First-principles data

Calculations on the reaction [C6H6N]* + Hf(NMe2)4 → NMe2* + [C6H6N]Hf(NMe2)3 (Hf(NMe2)4 = tetrakis(dimethylamido)hafnium) at a full inhibitor layer of aniline (bound by aniline → C6H6N* + H*; 4.5 per nm²) on bare TiSi2(001) in the C54 phase (1.57 nm² periodic slab model) with optB88-vdW//r2SCAN+rVV10 (remark: not checked against measurements; a surface atom is drawn up, over an unknown barrier; an inhibitor lifts off the surface, over an unknown barrier; from a constrained structure, not a true saddle; the slab has a lower form) yield a ΔE_TS (vs. separated reactants) of 3.74 eV and an activation energy from the adsorbed state of 4.57 eV.

With r2SCAN+rVV10, we obtain for the reaction [C2H5O]* + Ru(EtCp)2 → EtCp* + [C2H5O]Ru(EtCp) (Ru(EtCp)2 = bis(ethylcyclopentadienyl)ruthenium) at a full inhibitor layer of ethanol (bound by EtOH + OH* → C2H5O* + H2O; 5.4 per nm²) on a-Al2O3 (7.2 OH/nm²) (1.11 nm² periodic slab model) (remark: not checked against measurements; from a constrained structure, not a true saddle; one patch of a glass that a learned potential made; the slab has a lower form) a ΔE_TS (vs. separated reactants) of 4.16 eV and an activation energy from the adsorbed state of 4.92 eV.

Calculations on the reaction Hf(NMe2)4 → C8H23HfN4* + H* (by C-H scission; Hf(NMe2)4 = tetrakis(dimethylamido)hafnium) at a full inhibitor layer of butanethiol (bound by BuSH → C4H9S* + ½ H2; 5.9 per nm²), less one molecule per cell, on bare Mo(110) (1.54 nm² cell) with rev-vdW-DF2//r2SCAN+rVV10 (remark: not checked against measurements; a higher saddle may lie on the way; an unconfirmed saddle) yield a ΔE_TS (vs. separated reactants) of 2.25 eV, an activation energy from the adsorbed state of 2.76 eV and a shift of the transition-state energy by the inhibitor, inhibited less uninhibited surface, each at its best site of 5.07 eV.

Calculations on the reaction Si-CH3 + H2 → Si-H + CH4 of one molecule with one Si-CH3 bond in amorphous hydrogenated silicon carbonitride (a-SiCN:H) containing 39 at.% hydrogen (Si36N22C28H54 model) (for one typical 1.87 Å bond joining the target Si (neighbors: 1 H, 3 C) to the leaving C (neighbors: 3 H, 1 Si, angles to this bond 105°, 113° and 114°)) with rev-vdW-DF2 on r2SCAN+rVV10 geometries (remark: barely checked against measurements; the glass is a bond-switching model; other bonds change too; probably about 0.2 eV too low, to judge by coupled cluster on molecules) yield an energy of the transition state with respect to the separated reactants (free molecule and glass) of 2.70 eV and a barrier to reaction from the molecule's energetically most favourable state beside the bond of 2.84 eV.

Calculations on the reaction N-H* + WF6 → N-WF5* + HF on amorphous Si3N4 with 4.3 NH2 and 4.3 NH per nm² (1.16 nm² cell) with HSE06-D3(BJ)//r2SCAN+rVV10 (remark: r2SCAN+rVV10 missed its lab check on barriers; its edge-sharing tetrahedra may be unusually reactive; one patch of a glass that a learned potential made; the saddle may be that of another motion; the slab has a lower form) yield a ΔE_TS (vs. separated reactants) of -0.64 eV.

With rev-vdW-DF2 on r2SCAN+rVV10 geometries, we obtain for the reaction Si-N + H2O → Si-OH + H-N of one molecule with one Si-N bond in amorphous hydrogenated silicon-rich nitride (SiN:H) with 13 atomic percent hydrogen (simulation cell Si52N56H16) (averaged over 3 representative bonds) (remark: barely checked against measurements; the glass is a bond-switching model; probably about 0.2 eV too low, to judge by coupled cluster on molecules; many such bonds gave no path; at some sites the attacked bond doesn't fully break) an energy of the transition state with respect to the separated reactants (free molecule and glass) of 1.34 eV.

Calculations on the reaction Ru(tmm)(CO)2* + H2 → Ru(tmm)(CO)(H2)* + CO on AlN(0001), with NH2 on three in four of the top Al atoms and NH3 on the rest, carrying the product of Ru(tmm)(CO)3 → Ru(tmm)(CO)2* + CO (1.00 nm² periodic slab model) with HSE06-D3(BJ)//r2SCAN+rVV10 (remark: not checked against measurements; the polar slab has an unscreened field; the precursor's own reaction is doubtful; the reference surface relaxed to a lower form) yield a ΔE_TS (vs. separated reactants) of 1.99 eV, a final-state energy with products adsorbed, relative to reactants at infinite separation of 1.14 eV, a reaction energy from the separated reactants to the separated products of 1.34 eV and a ΔE_des (gaseous product) of 0.19 eV.

With ωB97M-V//r2SCAN+rVV10, we obtain for the reaction O-H* + HfI4 → O-HfI3* + HI at a full inhibitor layer of (dimethylamino)trimethylsilane (bound by SiMe3(NMe2) + H* → SiC3H9* + C2H7N; 2.8 per nm²) on a-SiO2 (4.1 OH/nm²) (1.45 nm² periodic slab model) (remark: not checked against measurements; an unconfirmed saddle; one patch of a glass that a learned potential made; the slab has a lower form) a ΔE_TS (vs. separated reactants) of 1.30 eV, an activation energy from the adsorbed state of 1.86 eV and a shift of the transition-state energy by the inhibitor, inhibited less uninhibited surface, each at its best site of 2.13 eV.

With rev-vdW-DF2//r2SCAN+rVV10, we obtain for the reaction O-[C3H9Si]* + MoO2Cl2 → O-MoOCl2(O[C3H9Si])* at a full inhibitor layer of (dimethylamino)trimethylsilane (bound by SiMe3(NMe2) + H* → SiC3H9* + C2H7N; 2.7 per nm²) on amorphous MoO3 with 4.1 OH/nm² (model of the native oxide on Mo) (1.46 nm² periodic slab model) (remark: not checked against measurements; from a constrained structure, not a true saddle; one patch of a glass that a learned potential made) a ΔE_TS (vs. separated reactants) of 0.66 eV and an activation energy from the adsorbed state of 0.94 eV.

With r2SCAN+rVV10, we obtain for the reaction Ru(EtCp)(dmpd) → Ru(dmpd)* + EtCp* (Ru(EtCp)(dmpd) = (2,4-dimethylpentadienyl)(ethylcyclopentadienyl)ruthenium) at a full inhibitor layer of butylphosphonic acid (bound by BuPO3H2 → PC4H10O3* + ½ H2; 5.6 per nm²), less one molecule per cell, on clean TiN (100) facet (1.78 nm² periodic slab model) (remark: not checked against measurements; a surface atom is drawn up, over an unknown barrier; its electronic state is in doubt; the top may be a constrained point on the way into the layer) a ΔE_TS (vs. separated reactants) of 7.71 eV and a shift of the transition-state energy by the inhibitor, inhibited less uninhibited surface, each at its best site of 7.44 eV.

Calculations on the reaction Ru(dmbd)(CO)3 → Ru(dmbd)(CO)2* + CO* (Ru(dmbd)(CO)3 = tricarbonyl(2,3-dimethylbutadiene)ruthenium) at a full inhibitor layer of butanal (bound by butanal → C4H7O* + ½ H2; 3.8 per nm²) on bare Ru(0001) slab (1.57 nm² periodic slab model) with optB88-vdW//r2SCAN+rVV10 (remark: not checked against measurements; an unconfirmed saddle; the inhibitors move aside, over an unknown barrier; the top may be a constrained point on the way into the layer) yield a ΔE_TS (vs. separated reactants) of 0.51 eV and an activation energy from the adsorbed state of 1.26 eV.

Calculations on the reaction Na-O + H2O → Na-OH + H-O of one molecule with one Na-O bond in a-Na2Si2O5 (for cleavage of one typical Na–O bond of length 2.23 Å, Na center bound to 5 O, departing O bound to 1 Si and 3 Na, angles at O of 97°, 97° and 134° to the bond) with r2SCAN+rVV10 (remark: barely checked against measurements; a learned potential made the glass; other bonds change too; probably about 0.2 eV too low, to judge by coupled cluster on molecules; the search is unsure in glasses with a metal; the attacked bond doesn't fully break) yield an energy of the transition state with respect to the separated reactants (free molecule and glass) of 0.55 eV.

Calculations on the reaction Si-N + H2 → Si-H + H-N of one molecule with one Si-N bond in amorphous SiOCN containing 11 atomic percent hydrogen (modeled as Si40O40N18C10H14) (attack on Si with 2 O, 1 N and 1 C ligands, at one bond of length 1.73 Å selected for a low TS, leaving N bridging 3 Si at 107° and 135° relative to the bond) with rev-vdW-DF2 on r2SCAN+rVV10 geometries (remark: barely checked against measurements; the glass is a bond-switching model; probably about 0.2 eV too low, to judge by coupled cluster on molecules; the highest of 2 saddles; the attacked bond doesn't fully break) yield an energy of the transition state with respect to the separated reactants (free molecule and glass) of 1.98 eV and a barrier to reaction from the molecule's energetically most favourable state beside the bond of 2.13 eV.

Calculations on the reaction Hf(OtBu)4 → Hf(OtBu)3* + OtBu* (Hf(OtBu)4 = tetrakis(tert-butoxo)hafnium) at a full inhibitor layer of butylphosphonic acid (bound by BuPO3H2 → PC4H10O3* + ½ H2; 5.4 per nm²), less one molecule per cell, on bare Cu(111) slab (1.48 nm² periodic slab model) with r2SCAN+rVV10 (remark: not checked against measurements; a surface atom is drawn up, over an unknown barrier; from a constrained structure, not a true saddle; the inhibitors move aside, over an unknown barrier; the reference layer relaxed to a lower form) yield a ΔE_TS (vs. separated reactants) of 3.10 eV, an activation energy from the adsorbed state of 3.87 eV and a shift of the transition-state energy by the inhibitor, inhibited less uninhibited surface, each at its best site of 4.13 eV.

Calculations on the reaction Si-O + H2O → Si-OH + H-O of one molecule with one Si-O bond in a-Si2N2O (attack at Si bearing 2 O and 2 N, leaving O attached to 2 Si with a bond angle of 89°, at one 1.67 Å bond selected for a low-energy product) with rev-vdW-DF2 on r2SCAN+rVV10 geometries (remark: barely checked against measurements; a learned potential made the glass; probably about 0.2 eV too low, to judge by coupled cluster on molecules; the highest of 2 saddles) yield an energy of the transition state with respect to the separated reactants (free molecule and glass) of 1.35 eV and a barrier to reaction from the molecule's energetically most favourable state beside the bond of 1.23 eV.

Calculations on the reaction Si-O + H2 → Si-H + H-O of one molecule with one Si-O bond in Si28B6P4O75 model of BPSG with three B and two P for every 14 Si (averaged over 3 representative bonds) with r2SCAN on r2SCAN+rVV10 geometries (remark: barely checked against measurements; the glass is a bond-switching model; probably about 0.2 eV too low, to judge by coupled cluster on molecules; at some sites a higher saddle may lie on the way) yield an energy of the transition state with respect to the separated reactants (free molecule and glass) of 2.75 eV and a barrier to reaction from the molecule's energetically most favourable state beside the bond of 2.58 eV.

Calculations on the reaction Si-CH3 + H2O → Si-OH + CH4 of one molecule with one Si-CH3 bond in OSG (SiCOH) with one methyl group per three Si atoms (modeled as Si30C10O55H30) (averaged over 3 representative bonds) with r2SCAN on r2SCAN+rVV10 geometries (remark: barely checked against measurements; the glass is a bond-switching model; probably about 0.2 eV too low, to judge by coupled cluster on molecules) yield an energy of the transition state with respect to the separated reactants (free molecule and glass) of 1.88 eV and a barrier to reaction from the molecule's energetically most favourable state beside the bond of 2.16 eV.

With r2SCAN+rVV10, we obtain for the reaction Si-C + H2 → Si-H + H-C of one molecule with one Si-C bond in H-free a-SiO_xC_y with 9 at.% C (cell composition Si42C10O64) (at a 1.89 Å scissile bond chosen as representative, where the attacked silicon has 2 O and 2 C ligands and the leaving carbon binds 4 Si, its other bonds at 84°, 103° and 112° to this one) (remark: barely checked against measurements; the glass is a bond-switching model; other bonds change too; probably about 0.2 eV too low, to judge by coupled cluster on molecules) an energy of the transition state with respect to the separated reactants (free molecule and glass) of 3.06 eV and a barrier to reaction from the molecule's energetically most favourable state beside the bond of 2.84 eV.

Calculations on the reaction [C2H5O]* + Hf(OtBu)4 → OtBu* + [C2H5O]Hf(OtBu)3 (Hf(OtBu)4 = tetrakis(tert-butoxo)hafnium) at a full inhibitor layer of ethanol (bound by EtOH → C2H5O* + ½ H2; 6.7 per nm²) on bare W(110) slab (1.48 nm² periodic slab model) with optB88-vdW//r2SCAN+rVV10 (remark: not checked against measurements; from a constrained structure, not a true saddle) yield a ΔE_TS (vs. separated reactants) of 4.25 eV and an activation energy from the adsorbed state of 5.36 eV.

Calculations on the reaction [C5H13O2Si]* + Ru(tmm)(CO)3 → [C5H13O2Si]Ru(tmm)(CO)2* + CO (Ru(tmm)(CO)3 = tricarbonyl(trimethylenemethane)ruthenium) at a full inhibitor layer of trimethoxy(propyl)silane (bound by Si(nPr)(OMe)3 + H* → SiC5H13O2* + CH4O; 1.6 per nm²) on a-Ta2O5 (4.7 OH/nm²) (1.27 nm² periodic slab model) with ωB97M-V//r2SCAN+rVV10 (remark: not checked against measurements; an unconfirmed saddle; one patch of a glass that a learned potential made; the slab has a lower form) yield a ΔE_TS (vs. separated reactants) of 1.01 eV and an activation energy from the adsorbed state of 1.73 eV.

Calculations on the reaction Hf-O + H2O → Hf-OH + H-O of one molecule with one Hf-O bond in amorphous HfO2 (at one 2.08 Å bond picked for a low transition state, with the attacked Hf bonded to 6 O, and the leaving O to 3 Hf at angles of 106° and 147° to the bond) with r2SCAN on r2SCAN+rVV10 geometries (remark: barely checked against measurements; a learned potential made the glass; other bonds change too; probably about 0.2 eV too low, to judge by coupled cluster on molecules; the search is unsure in glasses with a metal; the attacked bond doesn't fully break) yield an energy of the transition state with respect to the separated reactants (free molecule and glass) of -0.48 eV and a barrier to reaction from the molecule's energetically most favourable state beside the bond of 0.55 eV.

Calculations on the reaction O-[C4H12NSi]* + Ti(NMe2)4 → O-Ti(NMe2)3* + [C4H12NSi]NMe2* (Ti(NMe2)4 = tetrakis(dimethylamido)titanium) at a full inhibitor layer of bis(dimethylamino)dimethylsilane (bound by SiMe2(NMe2)2 + H* → SiC4H12N* + C2H7N; 2.0 per nm²) on amorphous TiO2 with 4.1 OH per nm² (1.46 nm² cell) with rev-vdW-DF2//r2SCAN+rVV10 (remark: not checked against measurements; from a constrained structure, not a true saddle; one patch of a glass that a learned potential made; the true top may be higher) yield a ΔE_TS (vs. separated reactants) of 0.61 eV and an activation energy from the adsorbed state of 1.38 eV.

With r2SCAN+rVV10, we obtain for the reaction Ru(EtCp)2 → Ru(EtCp)* + EtCp* (Ru(EtCp)2 = bis(ethylcyclopentadienyl)ruthenium) at a full inhibitor layer of (dimethylamino)trimethylsilane (bound by SiMe3(NMe2) → SiC5H14N* + ½ H2; 2.0 per nm²), less one molecule per cell, on bare Co(0001) (1.47 nm² cell) (remark: not checked against measurements; from a constrained structure, not a true saddle) a ΔE_TS (vs. separated reactants) of -0.25 eV, an activation energy from the adsorbed state of 1.04 eV and a shift of the transition-state energy by the inhibitor, inhibited less uninhibited surface, each at its best site of 0.37 eV.

Calculations on the reaction Ru(tmm)(CO)3 → Ru(tmm)(CO)2* + CO (Ru(tmm)(CO)3 = tricarbonyl(trimethylenemethane)ruthenium) at a full inhibitor layer of 3-hexyne (bound by hexyne + H* → C6H11*; 2.8 per nm²), less one molecule per cell, on model native oxide of Cu: Cu2O(100), bridging OH coverage 5.6 per nm² (1.43 nm² periodic slab model) with optB88-vdW//r2SCAN+rVV10 (remark: not checked against measurements) yield a ΔE_TS (vs. separated reactants) of 0.97 eV, an activation energy from the adsorbed state of 1.98 eV, a shift of the transition-state energy by the inhibitor, inhibited less uninhibited surface, each at its best site of 0.30 eV, a final-state energy with products adsorbed, relative to reactants at infinite separation of 0.61 eV and a reaction energy from the separated reactants to the separated products of 1.15 eV.

With optB88-vdW//r2SCAN+rVV10, we obtain for the reaction [C2H5O]* + HfCl4 → Cl* + [C2H5O]HfCl3* at a full inhibitor layer of ethanol (bound by EtOH + OH* → C2H5O* + H2O; 4.5 per nm²) on hydroxylated (-111) surface of monoclinic ZrO2, with 4.5 bridging OH groups per nm² (1.33 nm² periodic slab model) (remark: not checked against measurements; from a constrained structure, not a true saddle) a ΔE_TS (vs. separated reactants) of -0.51 eV.

With PBE0-D3(BJ) on r2SCAN+rVV10 geometries, we obtain for the reaction Si-CH3 + HF → Si-F + CH4 of one molecule with one Si-CH3 bond in OSG (SiCOH) with one methyl group per Si atom (modeled as Si22C22O33H66) (single typical site: bond length 1.84 Å, Si under attack with 3 O and 1 C neighbors, departing C with 3 H and 1 Si neighbors and angles to the bond of 110°, 111° and 113°) (remark: barely checked against measurements; the glass is a bond-switching model; probably about 0.2 eV too low, to judge by coupled cluster on molecules) an energy of the transition state with respect to the separated reactants (free molecule and glass) of 1.63 eV and a barrier to reaction from the molecule's energetically most favourable state beside the bond of 2.10 eV.

Calculations on the reaction H2O(g) → OH* + H* (dissociative adsorption; OH goes to the Si atom and H to the Ge atom) at neighbouring atoms of two dimers in one row (bare Si and bare Ge) on clean Si(001)-2x1 (2.36 nm² simulation cell) with rev-vdW-DF2//r2SCAN+rVV10 (remark: r2SCAN+rVV10 missed its lab check on barriers; the path was followed in a higher electronic state) yield a relative energy of the transition state (zero = separated reactants) of -0.31 eV and a barrier for the reverse reaction of 1.32 eV.

Calculations on the reaction Si-O + NH3 → Si-NH2 + H-O of one molecule with one Si-O bond in Si36O75H6 model of amorphous SiO2 with a 1:6 OH-to-Si ratio (a single typical 1.61 Å bond between the attacked Si (bound to 4 O) and the leaving O (bound to 2 Si, bond angle 134°)) with r2SCAN on r2SCAN+rVV10 geometries (remark: barely checked against measurements; the glass is a bond-switching model; probably about 0.2 eV too low, to judge by coupled cluster on molecules) yield an energy of the transition state with respect to the separated reactants (free molecule and glass) of 2.05 eV and a barrier to reaction from the molecule's energetically most favourable state beside the bond of 2.23 eV.

Calculations on the reaction AsH3 → AsH2* + H* (opening one of the surface's Si-Si bonds) on Si(110), with one H on each top Si atom (1.25 nm² cell) with ωB97M-V//r2SCAN+rVV10 with a CCSD(T) cluster correction (remark: r2SCAN+rVV10 missed its lab check on barriers) yield a ΔE_TS (vs. separated reactants) of 2.15 eV.

Calculations on the reaction Zn-O + H2O → Zn-OH + H-O of one molecule with one Zn-O bond in a-Zn2SiO4 (at one 2.09 Å bond picked for a low product, with the attacked Zn bonded to 4 O, and the leaving O to 1 Si and 2 Zn at angles of 97° and 137° to the bond) with PBE0-D3(BJ) on r2SCAN+rVV10 geometries (remark: barely checked against measurements; a learned potential made the glass; probably about 0.2 eV too low, to judge by coupled cluster on molecules; the search is unsure in glasses with a metal; a higher saddle may lie on the way) yield an energy of the transition state with respect to the separated reactants (free molecule and glass) of -0.29 eV and a barrier to reaction from the molecule's energetically most favourable state beside the bond of 0.70 eV.

Calculations on the reaction O-[C5H13O2Si]* + Ru(EtCp)2 → O-Ru(EtCp)* + [C5H13O2Si]EtCp (Ru(EtCp)2 = bis(ethylcyclopentadienyl)ruthenium) at a full inhibitor layer of trimethoxy(propyl)silane (bound by Si(nPr)(OMe)3 + H* → SiC5H13O2* + CH4O; 2.0 per nm²) on OH-terminated a-WO3 (4.1 OH/nm²) as a model for tungsten native oxide (1.46 nm² periodic slab model) with rev-vdW-DF2//r2SCAN+rVV10 (remark: not checked against measurements; a structure isn't fully relaxed; from a constrained structure, not a true saddle; one patch of a glass that a learned potential made) yield a ΔE_TS (vs. separated reactants) of 5.14 eV and an activation energy from the adsorbed state of 5.90 eV.